crystal  symmetry  system  theory  result
ordered Sc₀.₅Ga₀.₅N  R-3m  at 4 GPa  DFT (PBEsol)  frequency of the lowest Γ-point optical mode (negative values denote imaginary frequencies) 144.3 cm-1; average lattice thermal conductivity at room temperature 12.92 W m⁻¹ K⁻¹; lattice thermal conductivity perpendicular to the c axis at room temperature 13.84 W m⁻¹ K⁻¹; lattice thermal conductivity in the c direction at room temperature 11.07 W m⁻¹ K⁻¹; mean κ_lat of the monoisotopic crystal at room temperature 13.01 W m⁻¹ K⁻¹
alpha-Ta₂C  P-3m1  -  WC  DOS within ~0.2 eV of E_F 0.234 states/eV per atom